Simulation summary

According to RPBE on r2SCAN geometries, Pt substituting for Ru at the (112) antiphase boundary in cubic RuAl (No. 221) (fault vector 1/2[11-1], slid laterally off the ideal configuration) (remark: not checked against measurements) has a segregation energy (on the site nearest the fault plane, negative if bound) of 0.767 eV and a segregation energy (on the lowest site near the fault, negative if bound) of 0.329 eV. According to PBEsol on r2SCAN geometries, Co on Ru's site at the coherent twin boundary on (111) in Ru (Fm-3m) (remark: not checked against measurements; this method finds another magnetic state) has a segregation energy (on the site nearest the fault plane, negative if bound) of -0.004 eV and a segregation energy (on the lowest site near the fault, negative if bound) of -0.025 eV. According to r²SCAN, B_Ga at the (111) CTB in cubic GaSb (No. 216) (rotation twin, q = 0) (remark: not checked against measurements) has a segregation energy (on the site nearest the fault plane, negative if bound) of 0.037 eV, a segregation energy (on the lowest site near the fault, negative if bound) of -0.009 eV and a change in the fault energy per 1% of sites (estimated for a dilute random solution) of -0.1 mJ/m². At the PBEsol on rescaled r2SCAN geometries (VASP) level, interstitial Na at the double Shockley stacking fault (6,2) on (0001) in SiC (P63mc) (4H polytype, Zhdanov numbers counted towards the Si face, charge +1) (remark: not checked against measurements; uncertain by about 0.01 eV from the potential step across the fault) shows a segregation energy (on the lowest site in or beside the fault, negative if bound, from the side of the polar fault on which the guest's energy is lower) of 1.336 eV.